Computed values

r2SCAN gives AmCe5N6 in C2/m a nearest neighbours (Ce–N) of 2.49 Å and a nearest neighbours (Am–N) of 2.58 Å. r²SCAN+rVV10 gives C24H24N2O8 in P-1 a nearest neighbours (H–N) of 1.03 Å, a nearest neighbours (C–H) of 1.08 Å, a nearest neighbours (C–O) of 1.21 Å and a nearest neighbours (C–C) of 1.36 Å. r²SCAN+rVV10 predicts that CsNaCdS2 in I-4m2 has a nearest neighbours (Cd–S) of 2.63 Å, a nearest neighbours (Na–S) of 2.63 Å and a nearest neighbours (Cs–S) of 3.74 Å. r2SCAN gives Rh2NiCr2 in C2/m a nearest neighbours (Cr–Rh) of 2.56 Å and a nearest neighbours (Ni–Rh) of 2.60 Å. r²SCAN+U gives MgMn5Ti(PO4)6 in P1 a nearest neighbours (P–O) of 1.49 Å, a nearest neighbours (Ti–O) of 1.83 Å, a nearest neighbours (Mn–O) of 1.86 Å and a nearest neighbours (Mg–O) of 2.06 Å. r²SCAN+rVV10 predicts that C14H9BrN4O in C2/m has a nearest neighbours (C–H) of 1.08 Å, a nearest neighbours (C–O) of 1.22 Å, a nearest neighbours (C–N) of 1.32 Å, a nearest neighbours (C–C) of 1.38 Å and a nearest neighbours (C–Br) of 1.88 Å. r2SCAN predicts that aluminum cesium sulfate in P-3m1 has a nearest neighbours (S–O) of 1.45 Å, a nearest neighbours (Al–O) of 1.87 Å and a nearest neighbours (Cs–O) of 3.13 Å. r²SCAN+rVV10 predicts that Ga5As3Se3 in Pmm2 has a nearest neighbours (Ga–Se) of 2.34 Å and a nearest neighbours (Ga–As) of 2.43 Å.